Computed values

At the r2SCAN level, Fe(OH)2F [P1] shows a formation energy per atom of -1.56 eV/atom.

According to r2SCAN, Hf$_2$Ta$_4$B$_{13}$ [Cmmm, no. 65] (ISPIN = 1) has a formation energy per atom of -0.72 eV/atom.

At the r2SCAN+rVV10 level, Cs$_2$SnGeI$_6$ [Fm$\bar{3}$m, no. 225] shows a formation energy per atom of -0.98 eV/atom.

At the r2SCAN level, MgTiNbSn [Ama2, no. 40] shows a formation energy per atom of -0.14 eV/atom.

At the r2SCAN level, GdCuGa$_3$ [I4mm, no. 107] shows a formation energy per atom of -0.54 eV/atom.

At the r2SCAN+U level, K$_2$CrO$_3$ [Cmc2$_1$, no. 36] shows a formation energy per atom of -1.99 eV/atom.

According to PBE, potassium vanadium trifluoride [P6$_3$/mmc, no. 194] has a formation energy per atom of -2.59 eV/atom.

According to r2SCAN+U, NiFe2TiO6 [R3] has a formation energy per atom of -2.06 eV/atom.

At the HSE06 level, Tl$_4$TiO$_4$ [I$\bar{4}$, no. 82] shows a formation energy per atom of -1.42 eV/atom.

According to r2SCAN, AgScS$_2$ [P1, no. 1] (ISPIN = 1) has a formation energy per atom of -1.42 eV/atom.

At the r2SCAN level, SrBe$_2$F$_6$ [Fmm2, no. 42] shows a formation energy per atom of -3.70 eV/atom.

According to r2SCAN+rVV10, Ta2O4IBr [Amm2] has a formation energy per atom of -2.45 eV/atom.

At the r2SCAN level, K$_2$Au$_7$As$_4$ [C2, no. 5] shows a formation energy per atom of -0.22 eV/atom.

At the r2SCAN level, CeNi2P2 [I4/mmm] shows a formation energy per atom of -1.07 eV/atom.

At the r2SCAN level, Pr$_2$(O$_2$)$_3$ [R$\bar{3}$c, no. 167] shows a formation energy per atom of -2.18 eV/atom.

At the r2SCAN level, Zr$_2$FeP$_2$ [P6$_3$/mmc, no. 194] shows a formation energy per atom of -1.14 eV/atom.

At the r2SCAN+rVV10 level, Cs4Sn3Br12 [R-3m] shows a formation energy per atom of -1.39 eV/atom.

At the r2SCAN+U level, Cs$_3$Co$_2$O$_5$ [Pm, no. 6] shows a formation energy per atom of -1.38 eV/atom.

At the PBE level, TaRh$_2$B$_2$ [P3$_1$, no. 144] (ISPIN = 1) shows a formation energy per atom of -0.26 eV/atom.

At the r2SCAN+U+rVV10 level, vanadium oxyhydroxide [Pc, no. 7] shows a formation energy per atom of -2.01 eV/atom.

At the r2SCAN+rVV10 level, Cs$_5$I$_4$Br [I4/m, no. 87] shows a formation energy per atom of -1.81 eV/atom.

According to r2SCAN+U, MnFeO$_3$ [C2/c, no. 15] has a formation energy per atom of -1.76 eV/atom.

At the PBE level, ScRhP [P$\bar{6}$2m, no. 189] shows a formation energy per atom of -1.30 eV/atom.

At the HSE06 level, Pb$_2$ZnF$_6$ [Cmce, no. 64] shows a formation energy per atom of -2.41 eV/atom.

According to r2SCAN, K$_2$CoH$_7$ [P3m1, no. 156] (ISPIN = 1) has a formation energy per atom of -0.19 eV/atom.

According to r2SCAN, ThTiO$_4$ [P2/c, no. 13] has a formation energy per atom of -3.75 eV/atom.

At the r2SCAN level, ZrCu [Pm$\bar{3}$m, no. 221] (ISPIN = 1) shows a formation energy per atom of -0.09 eV/atom.

At the r2SCAN level, FeHfN2 [R-3m] shows a formation energy per atom of -1.05 eV/atom.

At the r2SCAN+rVV10 level, LiBaP [P$\bar{6}$m2, no. 187] shows a formation energy per atom of -1.07 eV/atom.

According to r2SCAN, CePtGe [Amm2, no. 38] has a formation energy per atom of -1.13 eV/atom.

At the r2SCAN+rVV10 level, GdScF$_6$ [R$\bar{3}$, no. 148] shows a formation energy per atom of -4.27 eV/atom.

According to r2SCAN, chromium dihydride [Pnnm, no. 58] has a formation energy per atom of 0.04 eV/atom.